Calculated properties

Q: What does DFT (r2SCAN) give for iridium impurity atoms dissolved in orthorhombic Mo₂C (Pbcn, #60) (element-rich limits at μi = μi(pure element) or where a vacancy formation energy reaches zero, other compounds neglected) (remark: this method missed its lab check)?
A: The equilibrium activation energy of diffusion by Mo vacancies, from its most stable site (Mo-rich) is 4.72 eV and the equilibrium activation energy of diffusion by Mo vacancies, from its most stable site (C-rich) is 4.46 eV.

Q: What does optB86b-vdW on r2SCAN geometries give for beryllium impurity atoms dissolved in orthorhombic MoN (Pnma, #62) (element-rich limits at μi = μi(pure element) or where a vacancy formation energy reaches zero, other compounds neglected) (remark: the same calculation in r2SCAN missed its lab check; the perfect host can distort, which makes this less sure; this route is in doubt)?
A: The equilibrium activation energy of diffusion by Mo vacancies, from its most stable site (Mo-rich) is 3.15 eV and the equilibrium activation energy of diffusion by Mo vacancies, from its most stable site (N-rich) is 2.08 eV.

Q: What does RPBE on r2SCAN geometries give for dissolved Mn in MoC (P-6m2) (rich limits set by the pure elements or spontaneous vacancies, ignoring other compounds) (remark: the same calculation in r2SCAN missed its lab check)?
A: The equilibrium activation energy of diffusion by Mo vacancies, from its most stable site (Mo-rich) is 8.45 eV, the equilibrium activation energy of diffusion by C vacancies, from its most stable site (Mo-rich) is 6.56 eV, the equilibrium activation energy of diffusion by Mo vacancies, from its most stable site (C-rich) is 8.08 eV and the equilibrium activation energy of diffusion by C vacancies, from its most stable site (C-rich) is 7.66 eV.

Task: estimate the optB86b-vdW on r2SCAN geometries result for dissolved Si in Mo3Al (Pm-3n) (rich limits set by the pure elements or spontaneous vacancies, ignoring other compounds) (remark: the same calculation in r2SCAN missed its lab check; this route is in doubt).
Answer: equilibrium activation energy of diffusion by Mo vacancies, from its most stable site (Mo-rich) 7.02 eV and equilibrium activation energy of diffusion by Mo vacancies, from its most stable site (Al-rich) 5.50 eV